Calculated properties

Calculations on the reactant complex of the gas-phase reaction HfI4 + Si(OCH3)(OSiH3)3 → Hf(CH3O)I3 + SiI(OSiH3)3 (singlet; second reactant: a molecular model of a methoxy group; surface modeled: silica) with ωB97X-D3(BJ) yield a hafnium–iodine distance for the bond that the reaction cleaves of 2.76 Å, a Hf–I Mayer BO (bond cleaved in the reaction) of 1.07, a silicon–oxygen distance for the bond that the reaction cleaves of 1.66 Å, a Si–O Mayer BO (bond cleaved in the reaction) of 0.99, a Hf-O bond distance (bond that forms during the reaction) of 2.28 Å and a Mayer bond order of the new Hf–O bond made by the reaction of 0.33.

Calculations on the gas-phase reaction HfI4 + cyclo[NHSiH2NHSiH2] → Hf(NHSiH2NHSiH2I)I3 (second reactant: a molecular model of a silazane ring of two Si; surface modeled: silicon nitride) with ωB97X-D3(BJ) yield a Hf–I interatomic distance for the bond that reacts in the first reactant of 2.64 Å, a Mayer bond order in reactant 1 of the Hf–I bond involved in the reaction of 1.26 and a net charge on the Hf atom in reactant 1 by Hirshfeld partitioning of 0.39 e.

Calculations on an intermediate minimum on the potential energy surface for the gas-phase ligand exchange HfI4 + Al(CH3)2Cl → HfClI3 + Al(CH3)2I (singlet state, after bond formation but before bond cleavage) with ωB97X-D3(BJ) yield a hafnium–iodine distance for the bond that the reaction cleaves of 2.82 Å, a Hf–I Mayer BO (bond cleaved in the reaction) of 0.75, an aluminum–chlorine distance for the bond that the reaction cleaves of 2.28 Å, an Al–Cl Mayer BO (bond cleaved in the reaction) of 0.63, a Hf-Cl bond distance (bond that forms during the reaction) of 2.58 Å and a Mayer bond order of the new Hf–Cl bond made by the reaction of 0.57.